DFT results

With DFT-r2SCAN, we obtain for orthorhombic YbRhIn₄ (Pmma, No. 51) a n(Yb 5d) per atom summed over filled states of 1.7, a barycentre of the filled part of the Yb 5d band referenced to the Fermi energy of -3.26 eV, a n(Yb 4f) per atom summed over filled states of 13.8, a barycentre of the filled part of the Yb 4f band referenced to the Fermi energy of -0.28 eV, a n(Rh 4d) per atom summed over filled states of 8.4 and a barycentre of the filled part of the Rh 4d band referenced to the Fermi energy of -2.58 eV.
Calculations on Nd2TeS2 (P-3m1) with r2SCAN+rVV10 yield an average Nd Bader charge of 1.91 e, an average Te Bader charge of -1.26 e and an average S Bader charge of -1.28 e.
Calculations on tetragonal Ir₅Zn₂GaB₂ (P4/mbm, No. 127) with DFT-r2SCAN yield an E_f of -0.33 eV per atom.
With DFT-r2SCAN, we obtain for tetragonal Zr₂Fe₂Ga (P4/mbm, No. 127) a Zr magnetic moment of -0.32 Bohr magnetons and a Fe magnetic moment of 2.21 Bohr magnetons.
Calculations on Ag8Ga6Sn (R-3) with DFT-r2SCAN yield a first-neighbor distance r(Ag–Ga) of 2.67 Å, a NN Ag–Ag separation of 2.84 Å and a first-neighbor distance r(Ag–Sn) of 3.00 Å.
Calculations on tetragonal Hf₂TaSi₂ (P4/mbm, No. 127) with DFT-r2SCAN (remark: metallic, and in good metals electrons carry most of the heat) yield an electronic heat conductivity λe at 300 K by the Wiedemann–Franz–Lorenz law of 47 W m-1 K-1, a bulk/shear modulus ratio of 1.43, a longitudinal speed of sound of 5.42 km/s, a transverse sound velocity of 3.26 km/s, an average sound velocity of 3.60 km/s, a Debye temperature of 416 K and a minimum lattice thermal conductivity of 1.0 W m-1 K-1.
Calculations on monoclinic AgP₃S₆ (P2/c, No. 13) with r2SCAN+rVV10 yield an average Ag Bader charge of 0.47 e, an average P Bader charge of 1.18 e and an average S Bader charge of -0.67 e.
Calculations on Sr3PdIn3Ge2 (P-62m) with DFT-r2SCAN yield a reflectance dip wavelength of 450 nm and a minimum reflectance of the dip of 46 %.
Calculations on rhombohedral KLaS₂ (R-3m, No. 166) with r2SCAN+rVV10 yield a second-order elastic constant C11 of 88.8 GPa, a second-order elastic constant C12 of 26.8 GPa, a second-order elastic constant C13 of 24.9 GPa, a second-order elastic constant C33 of 58.3 GPa, a second-order elastic constant C44 of 25.4 GPa and a second-order elastic constant C14 of 8.1 GPa.
Calculations on tetragonal Li₂CuF₄ (P4₁22, No. 91) with DFT-r2SCAN yield a magnetic moment per atom of 0.00 μB/atom.
Calculations on orthorhombic Y₃InTe₆ (Cmc2₁, No. 36) with r2SCAN+rVV10 yield a volume per atom of 33.0 Å3/atom.
With r2SCAN+rVV10, we obtain for triclinic Tb₆RhBr₁₀ (P-1, No. 2) an average Tb Bader charge of 1.70 e, an average Rh Bader charge of -2.78 e and an average Br Bader charge of -0.74 e.
Calculations on monoclinic Ba₂Zn₆GaAl (C2/m, No. 12) with DFT-r2SCAN yield an ε2^inter(3 eV) of 12 and an ε2^inter(5 eV) of 4.3.
With DFT-r2SCAN, we obtain for orthorhombic Ti₅Ge₂Si₂ (Cmce, No. 64) (remark: elastically unstable) a crystal density of 5.13 g/cc.
Calculations on HfPd7As2 (I4/mmm) with DFT-r2SCAN yield a volume per atom of 16.4 Å3/atom.
Calculations on hexagonal Y₂InC (P6₃/mmc, No. 194) with DFT-r2SCAN yield a reflectance dip wavelength of 400 nm and a minimum reflectance of the dip of 29 %.
Calculations on orthorhombic BaMgAg₂Au (Imm2, No. 44) with DFT-r2SCAN yield a second-order elastic constant C44 of 17.5 GPa, a second-order elastic constant C55 of 19.5 GPa and a second-order elastic constant C66 of 15.3 GPa.
With DFT-r2SCAN, we obtain for tetragonal SrMgPdSn₂ (I-4m2, No. 119) an orbital-resolved DOS at EF for Sr 4d (eV⁻¹ per Sr atom) of 0.33, an orbital-resolved DOS at EF for Pd 4d (eV⁻¹ per Pd atom) of 0.32, an orbital-resolved DOS at EF for Sn 5s (eV⁻¹ per Sn atom) of 0.041 and an orbital-resolved DOS at EF for Sn 5p (eV⁻¹ per Sn atom) of 0.53.
With DFT-r2SCAN, we obtain for tetragonal YSc₃Pd₄ (P4/mmm, No. 123) a L* of 73, an a* coordinate in CIELAB color space of 6, a b* of 24 and a chroma (C*ab) of 24.
With r2SCAN+rVV10, we obtain for monoclinic RbAcSnSe₃ (P2₁/m, No. 11) an E_f of -1.49 eV per atom.
Calculations on monoclinic CeSeBr (P2₁/c, No. 14) with r2SCAN+rVV10 yield a computed smallest direct band-gap energy Eg,dir of 0.90 eV.
Calculations on orthorhombic Ti₅Ga₂Sb₂ (Cmce, No. 64) with DFT-r2SCAN yield an unsigned quadrupole coupling constant (QCC) of Sb of 105 MHz and a frequency of the uppermost Sb NQR line of 29.6 MHz.
With r2SCAN+U, we obtain for NiCr(PO4)2 (P21/m) a principal EFG component Vzz at the Ni site of -6.26 ×10²¹ V/m², an asymmetry parameter η of the Ni EFG tensor of 0.08, an unsigned quadrupole coupling constant (QCC) of Ni of 24.5 MHz, a frequency of the uppermost Ni NQR line of 12.3 MHz, a principal EFG component Vzz at the Cr site of 5.97 ×10²¹ V/m² and an asymmetry parameter η of the Cr EFG tensor of 0.72.
With r2SCAN shifted to the HSE06 gap, we obtain for tetragonal CaBi₂S₂F₄ (I4/mmm, No. 139) a long-wavelength refractive index of 2.77, a high-frequency dielectric constant ε∞ of 7.69, an optical constant n at 589 nm of 3.09, a zero-frequency electronic birefringence Δn(0) of 0.544, a Δn(589 nm) of 0.817 and an Abbe number Vd of 6.4.